DFT results

According to RPBE, Cu/Rh/Ru(0001) at 0 °C has a normalized first moment of the d-projected DOS of -2.05 eV and a lowest exchange energy E_ex with the second layer of 0.68 eV.

According to our DFT code (PBE), Pt/Os/Pd(111) under −1% strain at 150 °C has a normalized first moment of the d-projected DOS of -2.92 eV, a lowest exchange energy E_ex with the second layer of 0.13 eV, an adsorption energy per adsorbed CO of -1.49 eV, a CO–metal stretching vibration frequency in the atop geometry of 476 cm⁻¹ and a C–O stretching wavenumber of CO adsorbed at a top site of 2068 cm⁻¹.

At the DFT code (PBE) level, the Pt(111)-supported Pt₃Rh overlayer (strain −1%) shows a normalized first moment of the d-projected DOS of -2.30 eV, a lowest exchange energy E_ex with the second layer of -0.33 eV, an upward shift of OH from the scaling line of 0.20 eV, an oxygen reduction reaction (ORR) overpotential of 0.990 V and a hydrogen evolution overpotential of 0.34 V.

At the VASP (RPBE) level, Ag(111)-supported Ag₃Pd with an applied strain of −1% at 150 °C shows a normalized first moment of the d-projected DOS of -3.70 eV, a lowest exchange energy E_ex with the second layer of -0.27 eV, a CO–metal stretching vibration frequency in the atop geometry of 406 cm⁻¹ and a Θ_CO of 0.023 ML.

At the VASP (RPBE) level, the (111) surface of platinum strained by +1.6% shows a normalized first moment of the d-projected DOS of -1.94 eV, a lowest exchange energy E_ex with the second layer of 0.00 eV and an oxygen reduction reaction (ORR) overpotential of 0.691 V.

According to our DFT code (PBE), Au/Ag(111) has a normalized first moment of the d-projected DOS of -3.49 eV, a lowest exchange energy E_ex with the second layer of -0.04 eV, an upward shift of OH from the scaling line of 0.10 eV and an oxygen reduction reaction (ORR) overpotential of 0.734 V.

According to our DFT code (PBE), Rh3Ni/Rh(111) at −1% strain has a normalized first moment of the d-projected DOS of -1.91 eV, a lowest exchange energy E_ex with the second layer of -0.14 eV, an upward shift of OH from the scaling line of -0.03 eV and an oxygen reduction reaction (ORR) overpotential of 1.41 V.

According to VASP (RPBE), Pd3Ag/Rh(111) at +2% strain, 200 °C has a normalized first moment of the d-projected DOS of -1.86 eV, a lowest exchange energy E_ex with the second layer of 0.67 eV, a C–O stretching wavenumber of CO adsorbed at a top site of 2052 cm⁻¹ and a Θ_CO of 0.25 ML.

According to our DFT code (PBE), Cu₃Pd on Pd-covered Pt(111) with an applied strain of −1% at 150 °C has a normalized first moment of the d-projected DOS of -1.73 eV, a lowest exchange energy E_ex with the second layer of -0.41 eV, an adsorption energy per adsorbed CO of -1.57 eV and a C–O stretching wavenumber of CO adsorbed at a top site of 2054 cm⁻¹.

At the RPBE level, Ni3Ru/Ni(111), 0 °C shows a normalized first moment of the d-projected DOS of -1.52 eV, a lowest exchange energy E_ex with the second layer of -0.01 eV and an adsorption energy per adsorbed CO of -1.73 eV.

At the DFT code (PBE) level, the Ni(111)-supported Ni₃Pd overlayer (strain −1.3%) shows a normalized first moment of the d-projected DOS of -1.60 eV, a lowest exchange energy E_ex with the second layer of 0.70 eV, an upward shift of OH from the scaling line of 0.01 eV and an oxygen reduction reaction (ORR) overpotential of 1.45 V.

According to VASP (RPBE), Rh(111) has a normalized first moment of the d-projected DOS of -1.76 eV, a lowest exchange energy E_ex with the second layer of 0.00 eV, an oxygen reduction reaction (ORR) overpotential of 1.18 V, a hydrogen evolution overpotential of 0.17 V and a dissolution potential (E_diss) of 0.76 V.

According to our DFT code (PBE), Os(0001)-supported Os₃Ge with an applied strain of −2% at 100 °C has a normalized first moment of the d-projected DOS of -1.82 eV, a lowest exchange energy E_ex with the second layer of 1.88 eV, an adsorption energy per adsorbed CO of -1.81 eV and a Θ_CO of 0.50 ML.

At the VASP (RPBE) level, the Pd/Ir(111) surface shows a normalized first moment of the d-projected DOS of -2.02 eV, a lowest exchange energy E_ex with the second layer of 0.57 eV and an oxygen reduction reaction (ORR) overpotential of 0.709 V.

At the VASP (RPBE) level, Rh/Ir(111) at +1% strain shows a normalized first moment of the d-projected DOS of -1.77 eV, a lowest exchange energy E_ex with the second layer of -0.01 eV, an oxygen reduction reaction (ORR) overpotential of 1.27 V, a hydrogen evolution overpotential of 0.17 V and a dissolution potential (E_diss) of 0.813 V.

According to our DFT code (PBE), the Pd/Ru(0001) surface has a normalized first moment of the d-projected DOS of -2.34 eV, a lowest exchange energy E_ex with the second layer of 1.00 eV, an upward shift of OH from the scaling line of -0.08 eV, an oxygen reduction reaction (ORR) overpotential of 0.927 V and a hydrogen evolution overpotential of 0.17 V.